{"formula": "cubic Co2GaAl", "sg": "No. 225", "xc": "PET-OMAD-S (machine-learned potential)", "shear modulus (VRH average) [GPa]": 88.87, "Hill Young's modulus EH [GPa]": 229.3, "single-crystal elastic constant C11 [GPa]": 247.4, "single-crystal elastic constant C12 [GPa]": 149.2, "single-crystal elastic constant C44 [GPa]": 132.2, "Poisson's ratio (Hill)": 0.290}
{"formula": "Mg2Cd3ZnS6", "sg": "P-4m2", "xc": "PET-MAD-S 1.6 (machine-learned potential)", "shear modulus (VRH average) [GPa]": 19.72, "Hill Young's modulus EH [GPa]": 53.47, "single-crystal elastic constant C11 [GPa]": 94.14, "single-crystal elastic constant C12 [GPa]": 35.36, "single-crystal elastic constant C13 [GPa]": 55.06, "single-crystal elastic constant C33 [GPa]": 77.59}
{"formula": "rhombohedral CdSiF6", "sg": "No. 148", "xc": "DFT (PBEsol)", "shear modulus (VRH average) [GPa]": 21.19, "Hill Young's modulus EH [GPa]": 48.19, "single-crystal elastic constant C11 [GPa]": 45.24, "single-crystal elastic constant C12 [GPa]": -6.32, "single-crystal elastic constant C13 [GPa]": 20.15}
{"formula": "Be2ZnCdS4", "sg": "Pm", "xc": "DFT (PBEsol)", "shear modulus (VRH average) [GPa]": 39.13, "Hill Young's modulus EH [GPa]": 100.9, "Poisson's ratio (Hill)": 0.289, "isotropic aggregate VP [km/s]": 5.874, "aggregate shear-wave velocity VS [km/s]": 3.199}
{"formula": "monoclinic MgCdHg2Se4", "sg": "No. 6", "xc": "PET-MAD-S 1.6 (machine-learned potential)", "shear modulus (VRH average) [GPa]": 13.69, "Hill Young's modulus EH [GPa]": 37.42, "Poisson's ratio (Hill)": 0.366, "isotropic aggregate VP [km/s]": 3.241, "aggregate shear-wave velocity VS [km/s]": 1.488, "Debye temperature ΘD from the average sound velocity [K]": 163.1}
{"formula": "Pt5Pd3", "sg": "R-3m", "xc": "EAM (force field)", "shear modulus (VRH average) [GPa]": 65.14, "Hill Young's modulus EH [GPa]": 181.3, "single-crystal elastic constant C11 [GPa]": 382.4, "single-crystal elastic constant C12 [GPa]": 237.9, "single-crystal elastic constant C13 [GPa]": 221.9, "single-crystal elastic constant C33 [GPa]": 377.7}
{"formula": "orthorhombic K2TlCl3", "sg": "No. 71", "xc": "SevenNet-0 (machine-learned potential)", "shear modulus (VRH average) [GPa]": 6.72, "Hill Young's modulus EH [GPa]": 17.70, "Poisson's ratio (Hill)": 0.316, "isotropic aggregate VP [km/s]": 2.771, "aggregate shear-wave velocity VS [km/s]": 1.436, "Debye temperature ΘD from the average sound velocity [K]": 149.2}
{"formula": "orthorhombic Sc2ZnSb", "sg": "No. 38", "xc": "PET-OMAD-S (machine-learned potential)", "shear modulus (VRH average) [GPa]": 39.29, "Hill Young's modulus EH [GPa]": 100.5, "Poisson's ratio (Hill)": 0.278, "isotropic aggregate VP [km/s]": 4.816, "aggregate shear-wave velocity VS [km/s]": 2.670, "Debye temperature ΘD from the average sound velocity [K]": 321.6}
{"formula": "trigonal CaNi2PdZn2", "sg": "No. 164", "xc": "MACE-MPA-0 (machine-learned potential)", "shear modulus (VRH average) [GPa]": 33.22, "Hill Young's modulus EH [GPa]": 85.26, "single-crystal elastic constant C11 [GPa]": 152.6, "single-crystal elastic constant C12 [GPa]": 70.65, "single-crystal elastic constant C13 [GPa]": 42.58, "single-crystal elastic constant C33 [GPa]": 59.32}
{"formula": "triclinic CuNb2O6", "sg": "No. 2", "xc": "DFT (PBEsol)", "remark": "not the ground state", "shear modulus (VRH average) [GPa]": 50.05, "Hill Young's modulus EH [GPa]": 129.7, "maximum spin magnetic moment on a single atom [Bohr magnetons]": 0.604, "Poisson's ratio (Hill)": 0.295, "isotropic aggregate VP [km/s]": 5.781, "aggregate shear-wave velocity VS [km/s]": 3.115}
{"formula": "cubic CuPF6", "sg": "No. 225", "xc": "PET-MAD-S 1.6 (machine-learned potential)", "shear modulus (VRH average) [GPa]": 3.85, "Hill Young's modulus EH [GPa]": 11.18, "single-crystal elastic constant C11 [GPa]": 50.22, "single-crystal elastic constant C12 [GPa]": 33.49, "single-crystal elastic constant C44 [GPa]": 2.15, "Poisson's ratio (Hill)": 0.452}
{"formula": "monoclinic Na2HgSiSSe3", "sg": "No. 8", "xc": "DFT (PBEsol)", "shear modulus (VRH average) [GPa]": 10.55, "Hill Young's modulus EH [GPa]": 28.22, "Poisson's ratio (Hill)": 0.338, "isotropic aggregate VP [km/s]": 3.064, "aggregate shear-wave velocity VS [km/s]": 1.516}
{"formula": "tetragonal PdZnIn4", "sg": "No. 123", "xc": "PET-OMat-S (machine-learned potential)", "shear modulus (VRH average) [GPa]": 19.17, "Hill Young's modulus EH [GPa]": 50.55, "single-crystal elastic constant C11 [GPa]": 73.41, "single-crystal elastic constant C12 [GPa]": 35.74, "single-crystal elastic constant C13 [GPa]": 33.81, "single-crystal elastic constant C33 [GPa]": 64.56}
{"formula": "rhombohedral Ti2CoIr3", "sg": "No. 166", "xc": "SevenNet-0 (machine-learned potential)", "shear modulus (VRH average) [GPa]": 64.20, "Hill Young's modulus EH [GPa]": 176.7, "single-crystal elastic constant C11 [GPa]": 321.6, "single-crystal elastic constant C12 [GPa]": 185.3, "single-crystal elastic constant C13 [GPa]": 186.0, "single-crystal elastic constant C33 [GPa]": 398.8}
{"formula": "MgCu2GeSe4", "sg": "I-42m", "xc": "DFT (PBEsol)", "shear modulus (VRH average) [GPa]": 22.87, "Hill Young's modulus EH [GPa]": 61.35, "single-crystal elastic constant C11 [GPa]": 84.36, "single-crystal elastic constant C12 [GPa]": 58.12, "single-crystal elastic constant C13 [GPa]": 54.01, "single-crystal elastic constant C33 [GPa]": 79.49}
{"formula": "trigonal Y3AuAg2", "sg": "No. 164", "xc": "PET-OMAD-S (machine-learned potential)", "shear modulus (VRH average) [GPa]": 29.62, "Hill Young's modulus EH [GPa]": 78.54, "single-crystal elastic constant C11 [GPa]": 118.8, "single-crystal elastic constant C12 [GPa]": 56.96, "single-crystal elastic constant C13 [GPa]": 50.48, "single-crystal elastic constant C33 [GPa]": 123.4}
{"formula": "orthorhombic HfMoSi", "sg": "No. 69", "xc": "PET-OMAD-S (machine-learned potential)", "shear modulus (VRH average) [GPa]": 95.37, "Hill Young's modulus EH [GPa]": 241.9, "Poisson's ratio (Hill)": 0.268, "isotropic aggregate VP [km/s]": 5.342, "aggregate shear-wave velocity VS [km/s]": 3.007, "Debye temperature ΘD from the average sound velocity [K]": 396.3}
{"formula": "tetragonal BaMgCuAs2", "sg": "No. 119", "xc": "PET-OMAD-S (machine-learned potential)", "shear modulus (VRH average) [GPa]": 29.36, "Hill Young's modulus EH [GPa]": 74.29, "single-crystal elastic constant C11 [GPa]": 106.1, "single-crystal elastic constant C12 [GPa]": 25.05, "single-crystal elastic constant C13 [GPa]": 36.95, "single-crystal elastic constant C33 [GPa]": 69.31}
{"formula": "monoclinic GaIBr", "sg": "No. 12", "xc": "PET-OMat-S+D3(BJ) (machine-learned potential)", "shear modulus (VRH average) [GPa]": 5.92, "Hill Young's modulus EH [GPa]": 14.94, "highest Γ-point phonon frequency of the simulation cell [cm⁻¹]": 288.0, "Poisson's ratio (Hill)": 0.262}
{"formula": "IrCu3", "sg": "Pmmm", "xc": "PET-OMAD-S (machine-learned potential)", "shear modulus (VRH average) [GPa]": 56.80, "Hill Young's modulus EH [GPa]": 155.1, "Poisson's ratio (Hill)": 0.365, "isotropic aggregate VP [km/s]": 4.532, "aggregate shear-wave velocity VS [km/s]": 2.087, "Debye temperature ΘD from the average sound velocity [K]": 304.2}
{"formula": "rhombohedral CaB2SiO6", "sg": "No. 148", "xc": "MACE-MPA-0 (machine-learned potential)", "shear modulus (VRH average) [GPa]": 77.57, "Hill Young's modulus EH [GPa]": 196.8, "single-crystal elastic constant C11 [GPa]": 364.8, "single-crystal elastic constant C12 [GPa]": 90.65, "single-crystal elastic constant C13 [GPa]": 74.02, "single-crystal elastic constant C33 [GPa]": 163.9}
{"formula": "tetragonal BiInO2S", "sg": "No. 99", "xc": "SevenNet-l3i5 (machine-learned potential)", "shear modulus (VRH average) [GPa]": 22.70, "Hill Young's modulus EH [GPa]": 62.24, "single-crystal elastic constant C11 [GPa]": 135.2, "single-crystal elastic constant C12 [GPa]": 82.17, "single-crystal elastic constant C13 [GPa]": 45.54, "single-crystal elastic constant C33 [GPa]": 116.6}
{"formula": "Ti7MnGe4", "sg": "C2/m", "xc": "PET-OMat-S (machine-learned potential)", "shear modulus (VRH average) [GPa]": 57.28, "Hill Young's modulus EH [GPa]": 151.3, "highest Γ-point phonon frequency of the simulation cell [cm⁻¹]": 353.6, "Poisson's ratio (Hill)": 0.321, "isotropic aggregate VP [km/s]": 6.012, "aggregate shear-wave velocity VS [km/s]": 3.087}
{"formula": "CdHgZnTe3", "sg": "Pmm2", "xc": "PET-OMat-S (machine-learned potential)", "shear modulus (VRH average) [GPa]": 15.54, "Hill Young's modulus EH [GPa]": 40.79, "Poisson's ratio (Hill)": 0.312, "isotropic aggregate VP [km/s]": 3.035, "aggregate shear-wave velocity VS [km/s]": 1.587, "Debye temperature ΘD from the average sound velocity [K]": 162.9}
{"formula": "rhombohedral ScCu3AuSn", "sg": "No. 160", "xc": "PET-MAD-S 1.6 (machine-learned potential)", "shear modulus (VRH average) [GPa]": 35.51, "Hill Young's modulus EH [GPa]": 96.24, "highest Γ-point phonon frequency of the simulation cell [cm⁻¹]": 280.8, "Poisson's ratio (Hill)": 0.355, "isotropic aggregate VP [km/s]": 4.058, "aggregate shear-wave velocity VS [km/s]": 1.923}
{"formula": "KAuS", "sg": "Cmcm", "xc": "DFT (PBEsol)", "shear modulus (VRH average) [GPa]": 7.81, "Hill Young's modulus EH [GPa]": 20.23, "Poisson's ratio (Hill)": 0.295, "isotropic aggregate VP [km/s]": 2.207, "aggregate shear-wave velocity VS [km/s]": 1.190}
{"formula": "monoclinic MgMoO4", "sg": "No. 14", "xc": "PET-OMat-S (machine-learned potential)", "remark": "doubtful", "shear modulus (VRH average) [GPa]": 8.50, "Hill Young's modulus EH [GPa]": 23.92, "Poisson's ratio (Hill)": 0.407, "isotropic aggregate VP [km/s]": 5.393, "aggregate shear-wave velocity VS [km/s]": 2.135, "Debye temperature ΘD from the average sound velocity [K]": 239.1}
{"formula": "B7P2Bi3Sb2", "sg": "R3m", "xc": "PET-MAD-S 1.6 (machine-learned potential)", "shear modulus (VRH average) [GPa]": 81.05, "Hill Young's modulus EH [GPa]": 192.0, "single-crystal elastic constant C11 [GPa]": 213.0, "single-crystal elastic constant C12 [GPa]": 48.56, "single-crystal elastic constant C13 [GPa]": 33.29, "single-crystal elastic constant C33 [GPa]": 257.4}
{"formula": "hexagonal Sn2GeSi", "sg": "No. 187", "xc": "DFT-LDA", "shear modulus (VRH average) [GPa]": 40.10, "Hill Young's modulus EH [GPa]": 98.60, "single-crystal elastic constant C11 [GPa]": 119.6, "single-crystal elastic constant C12 [GPa]": 36.35, "single-crystal elastic constant C13 [GPa]": 25.04, "single-crystal elastic constant C33 [GPa]": 134.8}
{"formula": "tetragonal TaW5Mo2", "sg": "No. 139", "xc": "EAM (force field)", "shear modulus (VRH average) [GPa]": 134.9, "Hill Young's modulus EH [GPa]": 348.3, "single-crystal elastic constant C11 [GPa]": 456.0, "single-crystal elastic constant C12 [GPa]": 190.1, "single-crystal elastic constant C13 [GPa]": 190.8, "single-crystal elastic constant C33 [GPa]": 450.7}
{"formula": "hexagonal Hf2Ti2Al3", "sg": "No. 191", "xc": "PET-OMat-S (machine-learned potential)", "shear modulus (VRH average) [GPa]": 74.18, "Hill Young's modulus EH [GPa]": 181.8, "single-crystal elastic constant C11 [GPa]": 204.0, "single-crystal elastic constant C12 [GPa]": 57.76, "single-crystal elastic constant C13 [GPa]": 66.16, "single-crystal elastic constant C33 [GPa]": 205.6}
{"formula": "HfSnO4", "sg": "Pmn21", "xc": "DFT (r2SCAN)", "shear modulus (VRH average) [GPa]": 97.91, "Hill Young's modulus EH [GPa]": 253.6, "Poisson's ratio (Hill)": 0.295, "isotropic aggregate VP [km/s]": 5.859, "aggregate shear-wave velocity VS [km/s]": 3.159}